Simulation summary

Task: estimate the ωB97M-V//ωB97X-D3(BJ) result for the gas-phase dissociation InF(OH)2⁻ → In(OH)2⁻ + F (remark: not checked against measurements).
Answer: ΔE of dissociation at 0 K 3.84 eV

Q: What does ωB97M-V//ωB97X-D3(BJ) give for the gas-phase dissociation Ru(allyl)(cod)⁻ → Ru(cod)⁻ + allyl (cod: 1,5-cyclooctadiene) (remark: not checked against measurements)?
A: The ΔE of dissociation at 0 K is 3.92 eV.

Task: estimate the ωB97M-V//ωB97X-D3(BJ) result for the gas-phase dissociation IrMeF2⁺ → IrF2 + CH3⁺ (remark: not checked against measurements).
Answer: ΔE of dissociation at 0 K 2.24 eV

Q: What does ωB97M-V//ωB97X-D3(BJ) give for the gas-phase dissociation WCl4Br⁺ → WCl4 + Br⁺ (remark: not checked against measurements)?
A: The ΔE of dissociation at 0 K is 4.89 eV.

Task: estimate the ωB97M-V//ωB97X-D3(BJ) result for gas-phase elimination of atomic oxygen from PO2H⁺ yielding P(O)H⁺ (remark: not checked against measurements).
Answer: ΔE of dissociation at 0 K 3.71 eV

Task: estimate the ωB97M-V//ωB97X-D3(BJ) result for the unimolecular decomposition of the isolated TaCl4(NH2) cation to TaCl4 + NH2⁺ (remark: not checked against measurements).
Answer: ΔE of dissociation at 0 K 5.16 eV

Task: estimate the ωB97M-V//ωB97X-D3(BJ) result for the unimolecular decomposition of the isolated SiF3(NH2) cation to SiF3 + NH2⁺ (remark: not checked against measurements).
Answer: ΔE of dissociation at 0 K 5.58 eV

Task: estimate the ωB97M-V//ωB97X-D3(BJ) result for the gas-phase dissociation InH(OiPr)⁻ → In(OiPr)⁻ + H (remark: not checked against measurements).
Answer: ΔE of dissociation at 0 K 2.62 eV

Q: What does ωB97M-V//ωB97X-D3(BJ) give for the gas-phase dissociation POBr3⁺ → POBr2 + Br⁺ (remark: not checked against measurements)?
A: The ΔE of dissociation at 0 K is 3.91 eV.

Q: What does ωB97M-V//ωB97X-D3(BJ) give for the gas-phase dissociation OSiMe3⁻ → Si(O)Me2 + CH3⁻ (parent molecule: trimethylsiloxyl radical) (remark: not checked against measurements)?
A: The ΔE of dissociation at 0 K is 3.95 eV.

Task: estimate the ωB97M-V//ωB97X-D3(BJ) result for gas-phase decomposition of the Co(SiCl3)(CO)2⁻ anion to SiCl3⁻ and neutral Co(CO)2 (remark: not checked against measurements; the double hybrid and the other functionals disagree).
Answer: ΔE of dissociation at 0 K 1.80 eV

Q: What does ωB97M-V//ωB97X-D3(BJ) give for gas-phase bond cleavage in ZnH(OH)⁻ yielding Zn(OH) + H⁻ (remark: not checked against measurements; the ion is at best metastable)?
A: The ΔE of dissociation at 0 K is 2.54 eV.